Computed values

- GaAs0.5625Sb0.4375/AlP heterostructure (substrate: GaAs(001)): HSE06 + spin-orbit coupling electron barrier from the first layer into the second -0.506 eV, hole barrier from the first layer into the second 1.53 eV, calculated first layer's gap 0.866 eV, calculated second layer's gap 1.89 eV
- In0.3125Ga0.6875As0.125Sb0.875/In0.25Al0.75As0.1875Sb0.8125 heterostructure (substrate: AlSb(001)): HSE06 + spin-orbit coupling electron barrier from the first layer into the second 0.749 eV, hole barrier from the first layer into the second 0.363 eV, calculated first layer's gap 0.301 eV, calculated second layer's gap 1.41 eV
- β-Al0.25Ga1.75O3/β-Al1.25Ga0.75O3 heterostructure (substrate: β-Al1.25Ga0.75O3(001)): a dielectric-dependent hybrid + spin-orbit coupling electron barrier from the first layer into the second 1.03 eV, calculated first layer's gap 5.49 eV, calculated second layer's gap 6.70 eV
- Hg0.6875Cd0.3125Te/Zn0.1875Cd0.625Mg0.1875Se0.125Te0.875 heterostructure (substrate: CdTe(001)): HSE06 + spin-orbit coupling electron barrier from the first layer into the second 0.934 eV, hole barrier from the first layer into the second 0.420 eV, calculated first layer's gap 0.105 eV, calculated second layer's gap 1.46 eV
- InAs0.9375Sb0.0625/In0.5625Al0.4375As on InAs(001): HSE06 + spin-orbit coupling electron barrier from the first layer into the second 0.542 eV, hole barrier from the first layer into the second 0.182 eV, calculated first layer's gap 0.212 eV, calculated second layer's gap 0.936 eV
- Si0.0625Ge0.9375/Si heterostructure (substrate: Si0.25Ge0.75(001)): HSE06 + spin-orbit coupling electron barrier from the first layer into the second -0.739 eV, hole barrier from the first layer into the second 0.589 eV, calculated first layer's gap 0.778 eV, calculated second layer's gap 0.627 eV
- CdSe/Zn0.4375Cd0.5625Te heterostructure (substrate: ZnTe(001)): HSE06 + spin-orbit coupling electron barrier from the first layer into the second 0.971 eV, hole barrier from the first layer into the second -0.878 eV, calculated first layer's gap 1.38 eV, calculated second layer's gap 1.47 eV
- Zn0.0625Cd0.9375Te/MgTe heterostructure (substrate: CdTe(001)): HSE06 + spin-orbit coupling electron barrier from the first layer into the second 0.980 eV, hole barrier from the first layer into the second 0.686 eV, calculated first layer's gap 1.27 eV, calculated second layer's gap 2.93 eV
- Hg0.625Cd0.375Te/MgSe0.25Te0.75 heterostructure (substrate: CdTe(001)): HSE06 + spin-orbit coupling electron barrier from the first layer into the second 1.55 eV, hole barrier from the first layer into the second 0.929 eV, calculated first layer's gap 0.210 eV, calculated second layer's gap 2.69 eV
- Al0.25Ga0.75As/Al0.375Ga0.625As heterostructure (substrate: GaAs(001)): HSE06 + spin-orbit coupling electron barrier from the first layer into the second 0.118 eV, hole barrier from the first layer into the second 0.0713 eV, calculated first layer's gap 1.62 eV, calculated second layer's gap 1.81 eV
- BaTiO3/AgNbO3 heterostructure (substrate: Y0.5Bi0.5ScO3(001)): a dielectric-dependent hybrid + spin-orbit coupling (remark: this method failed a lab check: barrier for electrons) electron barrier from the first layer into the second -0.384 eV
- β-In0.25Ga1.75O3/β-AlIn0.5Ga0.5O3 on β-Ga2O3(010): a dielectric-dependent hybrid + spin-orbit coupling electron barrier from the first layer into the second 0.261 eV, calculated first layer's gap 4.85 eV, calculated second layer's gap 5.14 eV